Computed values

With rev-vdW-DF2, we obtain for the band of the symmetric N-H stretch of weakly hydrogen-bonded NH2 bonded to Si (2 modes per cell) at the reacting site before the step N-H* + SiMe2(NMe2)2 → N-SiMe(NMe2)2* + CH4 on β-Si3N4(0001) with 6.0 NH2 and 6.0 NH per nm² (1.5 nm² cell) a mean bond distance of the stretching bonds of 1.021 Å.
With r²SCAN+rVV10, we obtain for the band of the Si-C stretch of CH3 bonded to Si (mixed with the wag of SiH2 bonded to C and Ge; one mode per cell) at the reacting site after the step SiH3CH3(g) → SiH2CH3* + H* (at neighbouring atoms of two dimers in one row (bare Si and bare Ge)) on clean Si(001)-2×1 (2.4 nm² cell) (remark: the product may have lower forms) a mean bond distance of the stretching bonds of 1.871 Å, a Cartesian force constant of the bonded pair projected onto the bond axis of 14.1 eV/Å² and a contribution of the assigned motion to the band of 63 %.
With r²SCAN+rVV10, we obtain for the band of the O-H stretch of OH bonded to Hf and Si (one mode per cell) at the reacting site after the step O-HfCl3* + NH3 → O-HfCl2(NH2)* + HCl (earlier: HfCl4 binds at O-H and loses Cl as HCl) on OH-terminated α-cristobalite SiO2(101) with 4.9 single Si-OH groups per nm² (1.6 nm² supercell) (remark: the product may have lower forms) a mean bond distance of the stretching bonds of 0.971 Å and a Cartesian force constant of the bonded pair projected onto the bond axis of 45.6 eV/Å².
With rev-vdW-DF2, we obtain for the band of the O-H stretch of OH bonded to two Al (the higher in wavenumber of 2 such; 2 modes per cell) at the reacting site before the step O-H* + Hf(OMe)4 → O-Hf(OMe)3* + MeOH on hydroxylated α-Al2O3(0001), with 15.3 bridging OH per nm² (1.4 nm² cell) a mean bond distance of the stretching bonds of 0.968 Å.
Calculations on the band of the O-H stretch of hydrogen-bonded OH bonded to two Hf (the higher in wavenumber of 2 such; one mode per cell) on OH-terminated amorphous HfO2 (6.7 OH nm⁻²) (1.2 nm² supercell) with r²SCAN+rVV10 (remark: one small patch, and a learned potential made the glass) yield a mean bond distance of the stretching bonds of 0.978 Å, a Cartesian force constant of the bonded pair projected onto the bond axis of 43.0 eV/Å² and a H···O hydrogen-bond length of 2.17 Å.
Calculations on the band of the antisymmetric Ga-N stretch of NH bonded to three Ga (mixed with the skeletal bend at NH bonded to three Ga; one mode per cell) at the reacting site before the step H* + H* → H2(g) (at two bonded surface atoms (Ga-H and N-H)) on otherwise clean GaN(10-10) (1.3 nm² supercell) with PBEsol yield a mean bond distance of the stretching bonds of 1.971 Å.
With r²SCAN+rVV10, we obtain for the band of the Ge-H stretch of GeH bonded to three Ge (4 modes per cell) on fully passivated Ge(100)-2×1 with one SH on each dimer atom along one side of the row and one H on each along the other (1.3 nm² supercell) a mean bond distance of the stretching bonds of 1.539 Å and a Cartesian force constant of the bonded pair projected onto the bond axis of 15.3 eV/Å².